| crystal | space group | method | result |
|---|---|---|---|
| monoclinic C10H10Cl2CuN2 | P21/c, #14 | r2SCAN+rVV10 | distance to the next valence band of its spin 0.00 eV |
| monoclinic Bi2Pd3O8 | C2/m, #12 | DFT (r2SCAN) | distance to the next valence band of its spin 0.37 eV |
| monoclinic DyCu(TeO3)2Cl | P21/c, #14 | DFT (r2SCAN) | distance to the next valence band of its spin 0.00 eV |
| Ca3MnFe2O8 | P21 | r2SCAN+U | distance to the next valence band of its spin 0.05 eV |
| rhombohedral GdPaO4 | R-3m, #166 | DFT (r2SCAN) | distance to the next valence band of its spin 0.05 eV |
| scheelite-type HoCrO4 | - | r2SCAN+U | distance to the next valence band of its spin 1.45 eV |
| Rb6MnS4 | P63mc | r2SCAN+rVV10 | distance to the next valence band of its spin 0.00 eV |
| tetragonal BaSr2CrO5 | I4/mcm, #140 | r2SCAN+U | distance to the next valence band of its spin 0.00 eV |
| tetragonal K4InPu3O12 | I4/mmm, #139 | DFT (r2SCAN) | distance to the next valence band of its spin 0.36 eV |
| triclinic C4H12Cu3Mo2N2O10 | P-1, #2 | r2SCAN+U+rVV10 | distance to the next valence band of its spin 0.10 eV |
| monoclinic CaCoAs2O7 | P21/c, #14 | r2SCAN+U | distance to the next valence band of its spin 0.00 eV |
| C2H8MnN10 | P21 | r2SCAN+rVV10 | distance to the next valence band of its spin 0.00 eV |
| monoclinic Cs3LiV2Cl9 | C2/m, #12 | r2SCAN+U+rVV10 | distance to the next valence band of its spin 0.41 eV |
| CaMn2O4-type Mn3O4 | - | r2SCAN+U | distance to the next valence band of its spin 0.00 eV |
| triclinic Ba10MgMn6O24F2 | P1, #1 | r2SCAN+U | distance to the next valence band of its spin 0.16 eV; distance to the valence top of the other spin 1.60 eV |
| KNa2CeBr6 | R3 | r2SCAN+U | distance to the next valence band of its spin 1.40 eV; distance to the valence top of the other spin 1.40 eV |
| trigonal Ag2NpSe3 | P31m, #157 | r2SCAN+rVV10 | distance to the next valence band of its spin 0.00 eV |
| trigonal Rb3TlMn2Br8 | P-3m1, #164 | r2SCAN+U+rVV10 | distance to the next valence band of its spin 0.32 eV |
| HgRu(SO4)2 | P-1 | DFT (r2SCAN) | distance to the next valence band of its spin 0.04 eV |
| monoclinic K2Er2PaS6 | C2/m, #12 | r2SCAN+rVV10 | distance to the next valence band of its spin 2.32 eV; distance to the valence top of the other spin 2.29 eV |
| trigonal MnUI6 | P-31m, #162 | r2SCAN+U+rVV10 | distance to the next valence band of its spin 0.07 eV |
| monoclinic La2Ni2O5 | C2/c, #15 | r2SCAN+U | distance to the next valence band of its spin 0.22 eV |
| Ra2NpO2(PO4)2 | C2/m | DFT (r2SCAN) | distance to the next valence band of its spin 0.65 eV; distance to the valence top of the other spin 0.66 eV |
| C14H10CuN2O8 | P-1 | r2SCAN+rVV10 | distance to the next valence band of its spin 0.79 eV; distance to the valence top of the other spin 0.58 eV |